Calculated properties

Q: What does r2SCAN give for Na2MnO2 (Immm)?
A: The net moment is 0.0 μB/atom.

Q: What does r2SCAN give for Fe2P-type Pd2Ge?
A: The net moment is 0.0 μB/atom.

Task: estimate the r2SCAN result for Ca3Ni2Ga3 (Cmcm).
Answer: net moment 0.0 μB/atom

Q: What does r2SCAN give for IrOs2Te6 (Pnma)?
A: The net moment is 0.0 μB/atom.

Q: What does r2SCAN+rVV10 give for Ag2CdSiTe4 (I-42m)?
A: The net moment is 0.0 μB/atom.

Q: What does r2SCAN+rVV10 give for Bi8W7S14 (P3)?
A: The net moment is 0.0 μB/atom.

Q: What does r2SCAN give for B5PS (P6_3mc)?
A: The net moment is 0.0 μB/atom.

Q: What does r2SCAN+rVV10 give for Cs2RbO (P-3m1)?
A: The net moment is 0.0 μB/atom.

Task: estimate the r2SCAN result for NaCa2Ga2N2H (I4/mmm).
Answer: net moment 0.0 μB/atom

Task: estimate the r2SCAN result for TiV2C3 (P-3m1).
Answer: net moment 0.0 μB/atom

Task: estimate the PBEsol result for CaZr2NbIn2 (P4/mmm).
Answer: net moment 0.0 μB/atom

Q: What does r2SCAN+rVV10 give for Li3Ti4Pd2Pt2In3Sn (Cm)?
A: The net moment is 0.0 μB/atom.

Q: What does r2SCAN+U give for Ni4VO4(PO4)F2 (P21/c) (remark: the magnetic order is undecided)?
A: The net moment is 0.0 μB/atom.

Task: estimate the r2SCAN+rVV10 result for Be9Sb2SiTe8 (P-4m2).
Answer: net moment 0.0 μB/atom

Q: What does r2SCAN+rVV10 give for Tl4GaSi3Te9 (R-3m)?
A: The net moment is 0.0 μB/atom.

Q: What does r2SCAN give for CuBe2AlS4 (I-4)?
A: The net moment is 0.0 μB/atom.

Task: estimate the r2SCAN result for NdTa2O6 (Pmma) (remark: 4f moments left out; the magnetic order is undecided).
Answer: net moment 0.1 μB/atom

Q: What does r2SCAN+rVV10 give for Sc3P2Te (P-3m1)?
A: The net moment is 0.0 μB/atom.

Task: estimate the r2SCAN result for MoSb2O6 (Aea2).
Answer: net moment 0.0 μB/atom

Q: What does vdW-DF-cx give for Sn2Se3 (R-3m)?
A: The net moment is 0.0 μB/atom.

Q: What does r2SCAN give for NaVO3 (Cc)?
A: The net moment is 0.0 μB/atom.

Q: What does r2SCAN give for CsAlSeS (P2_1/c)?
A: The net moment is 0.0 μB/atom.

Task: estimate the r2SCAN+rVV10 result for HgZnAsI (Pna21).
Answer: net moment 0.0 μB/atom

Task: estimate the HSE06 result for BaSnGeSbAs (R3m).
Answer: net moment 0.0 μB/atom

Q: What does r2SCAN give for NaSr2LuSi2O8 (P21/c)?
A: The net moment is 0.0 μB/atom.

Task: estimate the HSE06 result for Al3BC (P63/mmc).
Answer: net moment 0.0 μB/atom

Task: estimate the r2SCAN result for Sc3PS2 (Immm).
Answer: net moment 0.0 μB/atom

Q: What does r2SCAN give for Ca2YN2 (P-3m1)?
A: The net moment is 0.0 μB/atom.

Q: What does r2SCAN give for V2Os7C (P6_3/mmc)?
A: The net moment is 0.0 μB/atom.

Q: What does rev-vdW-DF2 give for P4Se3 (R3m)?
A: The net moment is 0.0 μB/atom.

Q: What does r2SCAN give for Hf2ReAl (Fm-3m)?
A: The net moment is 0.0 μB/atom.

Task: estimate the r2SCAN result for Mg2CdGa2Sb2Se3 (Imm2).
Answer: net moment 0.0 μB/atom